First-principles data

Ti5Al11 (space group P4mm) (+3.6% uniaxial strain along [110], other dimensions held) was studied in r2SCAN meta-GGA, where its avg. NN distance rNN equals 2.761 Å, its smallest first-neighbour distance of titanium equals 2.754 Å and its longest Ti–neighbour distance in the first coordination sphere equals 2.955 Å.
Within r²SCAN+D3(BJ), Te3As4 (space group R-3m) (+2.4% biaxial strain parallel to (0001), zero out-of-plane strain) is found to have an avg. NN distance rNN of 2.805 Å, a smallest first-neighbour distance of arsenic of 2.642 Å and a longest As–neighbour distance in the first coordination sphere of 3.000 Å.
Within r2SCAN meta-GGA, SbTe (space group Fm-3m) (lattice fixed to that of AsTe) is found to have an avg. NN distance rNN of 2.951 Å and a mean bond length between the Sb site and its 6 nearest neighbours of 2.951 Å.
Fe5Co4Ni (space group P4/m) (shear strain of +1.5% between the [100] and [001] directions) was studied in DFT (PBEsol), where its avg. NN distance rNN equals 2.403 Å, its smallest first-neighbour distance of cobalt equals 2.396 Å and its longest Co–neighbour distance in the first coordination sphere equals 2.446 Å.
V3Ni4 (space group I4/mmm) (lattice fixed to that of Ta3Ni4) was studied in r2SCAN meta-GGA, where its avg. NN distance rNN equals 2.559 Å and its mean radius of the first coordination shell around the vanadium site equals 2.769 Å.
AgHoO2 (space group R-3m) (lattice fixed to that of NaHoO2) was studied in DFT (PBEsol), where its avg. NN distance rNN equals 2.319 Å and its mean bond length between the Ag site and its 6 nearest neighbours equals 2.539 Å.
Within r2SCAN meta-GGA, In2SbAl2P5 (space group I-4m2) (on the lattice of In2GaAl2P5) is found to have an avg. NN distance rNN of 2.416 Å and a mean bond length between the Sb site and its 4 nearest neighbours of 2.620 Å.
Within r²SCAN+D3(BJ), RbVOCl4 (space group C2) (lattice fixed to that of RbVOBr4) is found to have an avg. NN distance rNN of 2.243 Å and a mean radius of the first coordination shell around the chlorine site of 2.279 Å.
Pd2BiTe (space group P-6m2) (+2.4% [1-100] uniaxial strain, lateral dimensions fixed) was studied in r2SCAN meta-GGA, where its avg. NN distance rNN equals 2.845 Å, its smallest first-neighbour distance of tellurium equals 2.853 Å and its longest Te–neighbour distance in the first coordination sphere equals 2.868 Å.
Within DFT (PBEsol), Cr2AsTe6 (space group P-31m) (lattice fixed to that of Cr2SbTe6) is found to have an avg. NN distance rNN of 2.704 Å and a mean bond length between the As site and its 6 nearest neighbours of 2.876 Å.
AgIn3As2Te2 (space group P-4m2) (shear strain of +2.25% between the [001] and [100] directions) was studied in r2SCAN meta-GGA, where its avg. NN distance rNN equals 2.700 Å, its smallest first-neighbour distance of tellurium equals 2.766 Å and its longest Te–neighbour distance in the first coordination sphere equals 2.820 Å.
Within DFT (PBEsol), Mn4Co3Ni (space group Amm2) (lattice fixed to that of Ti4Co3Ni) is found to have an avg. NN distance rNN of 2.490 Å and a mean radius of the first coordination shell around the manganese site of 2.583 Å.
Within r2SCAN meta-GGA, NaAu3ZrSe2S2 (space group Cmm2) (lattice fixed to that of NaAg3ZrSe2S2) is found to have an avg. NN distance rNN of 2.553 Å and a mean bond length between the Au site and its 4 nearest neighbours of 2.634 Å.
CuLi2IrH6 (space group P-3m1) (lattice fixed to that of NaLi2IrH6) was studied in HSE06 hybrid DFT, where its avg. NN distance rNN equals 1.812 Å and its mean bond length between the Cu site and its 6 nearest neighbours equals 2.283 Å.
Ca4Au4AsPBi2 (space group P3m1) (lattice fixed to that of Sr4Au4AsPBi2) was studied in r2SCAN meta-GGA, where its avg. NN distance rNN equals 2.905 Å and its mean radius of the first coordination shell around the calcium site equals 3.491 Å.
Ti2Si (space group I4/mcm) (on the lattice of V2Si) was studied in r2SCAN meta-GGA, where its avg. NN distance rNN equals 2.417 Å and its mean bond length between the Ti site and its 5 nearest neighbours equals 2.475 Å.
Within r2SCAN meta-GGA, Sn3Si5 (space group Pmm2) (lattice fixed to that of Ge3Si5) is found to have an avg. NN distance rNN of 2.331 Å and a mean bond length between the Sn site and its 4 nearest neighbours of 2.492 Å.
Within DFT (PBEsol), VCrO2 (space group R-3m) (collinear up-up-down state) is found to have an avg. NN distance rNN of 1.918 Å.
SeO2 (selenious anhydride) (space group P42/mbc) was studied in r²SCAN+D3(BJ) (remark: doubtful: two programs disagree under rev-vdW-DF2), where its avg. NN distance rNN equals 1.695 Å.
Li10SiP2Se12 (space group P42mc) (+1% [100] uniaxial strain, lateral dimensions fixed) was studied in HSE06 hybrid DFT, where its avg. NN distance rNN equals 2.354 Å, its smallest first-neighbour distance of phosphorus equals 2.191 Å and its longest P–neighbour distance in the first coordination sphere equals 2.218 Å.
A sheet of ZrSiTe (zirconium silicon telluride) (uniaxial strain of +2% parallel to the shortest primitive vector) was studied in r2SCAN meta-GGA, where its avg. NN distance rNN equals 2.797 Å, its z_max − z_min of the atomic positions equals 7.029 Å, its smallest first-neighbour distance of silicon equals 2.618 Å, its longest Si–neighbour distance in the first coordination sphere equals 2.832 Å and its in-plane lateral strain equals -0.288 %.
CaPd4O8 (space group R-3m) (+3% biaxial strain parallel to (0001), zero out-of-plane strain) was studied in r2SCAN meta-GGA, where its avg. NN distance rNN equals 2.091 Å, its smallest first-neighbour distance of oxygen equals 2.041 Å and its longest O–neighbour distance in the first coordination sphere equals 2.210 Å.
Within r2SCAN meta-GGA, Au8SiGe3S12 (space group P1) (lattice fixed to that of Ag8SiGe3S12) is found to have an avg. NN distance rNN of 2.250 Å and a mean radius of the first coordination shell around the gold site of 2.664 Å.
Within r2SCAN meta-GGA, CoPdSi2 (space group Pmc21) (lattice fixed to that of PtPdSi2) is found to have an avg. NN distance rNN of 2.357 Å and a mean bond length between the Co site and its 10 nearest neighbours of 2.618 Å.
Within HSE06 hybrid DFT, Cd3Sn2Se3TeS (space group Cm) (on the lattice of Cd3Zn2Se3TeS) is found to have an avg. NN distance rNN of 2.609 Å and a mean bond length between the Sn site and its 4 nearest neighbours of 2.850 Å.
Ag3AuHg2O8 (space group P-1) (+2% [100] uniaxial strain, lateral dimensions fixed) was studied in HSE06 hybrid DFT, where its avg. NN distance rNN equals 2.052 Å, its smallest first-neighbour distance of mercury equals 2.451 Å and its longest Hg–neighbour distance in the first coordination sphere equals 2.633 Å.
Within r2SCAN meta-GGA, Mo6W5Ru (space group Immm) (lattice fixed to that of Ta6W5Ru) is found to have an avg. NN distance rNN of 2.773 Å and a mean bond length between the Mo site and its 8 nearest neighbours of 2.787 Å.
Within r2SCAN meta-GGA, LaTlInYSe4 (space group P2/m) (lattice fixed to that of LaTlInBiSe4) is found to have an avg. NN distance rNN of 3.031 Å and a mean bond length between the Y site and its 6 nearest neighbours of 2.914 Å.
Within r²SCAN+D3(BJ), C4H6N4O3S2 (space group P-1) (-1.5% biaxial strain parallel to (100), zero out-of-plane strain) is found to have an avg. NN distance rNN of 1.223 Å, a smallest first-neighbour distance of hydrogen of 1.021 Å and a longest H–neighbour distance in the first coordination sphere of 1.093 Å.
UCd (space group P4/mmm) was studied in DFT (PBEsol), where its avg. NN distance rNN equals 2.767 Å, its unit-cell edge length a equals 2.767 Å, its cell length c equals 5.293 Å and its mean bond length between the Cd site and its 12 nearest neighbours equals 3.117 Å.
Sn2Cd3Se2Te3 (space group Imm2) (lattice fixed to that of Sn2Ge3Se2Te3) was studied in DFT (PBEsol), where its avg. NN distance rNN equals 2.910 Å and its mean bond length between the Cd site and its 6 nearest neighbours equals 2.960 Å.
Ba6Sr5CaMg4 (space group C2/m) (+2% biaxial strain parallel to (010), zero out-of-plane strain) was studied in r2SCAN meta-GGA, where its avg. NN distance rNN equals 3.854 Å, its smallest first-neighbour distance of magnesium equals 3.675 Å and its longest Mg–neighbour distance in the first coordination sphere equals 4.334 Å.